Simulation summary

compound; symmetry; method; remark; heat of formation [eV per atom]
monoclinic RbKAuAs; P2_1/m, No. 11; DFT-LDA; -; -0.54
rhombohedral Sr2BiCl; R-3m, No. 166; BEEF-vdW; -; -1.51
trigonal PbSi2CGe2; P3m1, No. 156; HSE; -; 0.42
GaAl5N5As; Cm; PET-OMAD-S (machine-learned potential); -; -1.00
rhombohedral Ga3AlBN5; R3m, No. 160; GGA-PBEsol; -; -0.68
orthorhombic Ag2GeSeTe2; Cmc2_1, No. 36; DFT-LDA; doubtful: it includes the strain energy of another functional's geometry; 0.00
CaBeSbH; P3m1; WC; doubtful: it includes the strain energy of another functional's geometry; -0.60
rhombohedral AgCd2Ga; R3m, No. 160; r²SCAN; -; 0.03
tetragonal Sn2CuIn; P4/mmm, No. 123; MACE-MPA-0 (machine-learned potential); -; 0.20
CaLuSe2; R-3m; SevenNet-l3i5 (machine-learned potential); -; -1.80
Ge4STe3; C2/m; r²SCAN; -; 0.00
cubic AgCs2AlF6; Fm-3m, No. 225; WC; doubtful: it includes the strain energy of another functional's geometry; -2.91